Simulation summary

Within r2SCAN shifted to the HSE06 gap, rhombohedral InIrSe3 (space group R-3) is found to have a refractive index at long wavelengths of 3.70, an electronic permittivity of 13.7, a refractive index at 589 nm of 4.72, a birefringence at long wavelengths of 0.022, a birefringence at 589 nm of 0.004 and an onset of direct absorption at 1 per μm of 1.32 eV.
hexagonal Ti6Bi2As (space group P-62m) was studied in r2SCAN, where its plasma frequency equals 1.78 eV, its rms Fermi velocity equals 1.72 ×10⁵ m/s, its resistivity times mean free path equals 28.3 ×10⁻¹⁶ Ω m², its lowest plasma frequency equals 1.50 eV, its highest plasma frequency equals 2.24 eV and its resistivity times mean free path along best axis equals 17.5 ×10⁻¹⁶ Ω m².
Within r2SCAN, Mg2Rh5InB2 (space group P4/mbm) is found to have an interband ε2 (3 eV) of 11 and an interband ε2 (5 eV) of 7.0.
monoclinic LiLuW2O8 (space group P2/c) was studied in r2SCAN, where its volume equals 11.9 Å³ per atom.
Within r2SCAN, Pd6Cu3In (space group P21/m) is found to have a plasma frequency of 4.15 eV, a rms Fermi velocity of 5.95 ×10⁵ m/s, a resistivity times mean free path of 18.2 ×10⁻¹⁶ Ω m², a lowest plasma frequency of 3.47 eV, a highest plasma frequency of 4.53 eV and a resistivity times mean free path along best axis of 15.7 ×10⁻¹⁶ Ω m².
orthorhombic MgNiGe (space group Pnma) was studied in r2SCAN, where its quadrupole coupling size (Ni) equals 11.8 MHz, its highest NQR line (Ni) equals 6.34 MHz, its field gradient Vzz (Ge) equals 6.78 ×10²¹ V/m², its field gradient's asymmetry (Ge) equals 0.28, its quadrupole coupling size (Ge) equals 32.1 MHz and its highest NQR line (Ge) equals 5.32 MHz.
rhombohedral Ca2RhZn3 (space group R-3m) was studied in r2SCAN, where its volume equals 18.6 Å³ per atom.
Rb4BiF (space group Cmcm) was studied in r2SCAN with spin–orbit coupling, where its r2SCAN gap with the coupling equals 0.27 eV.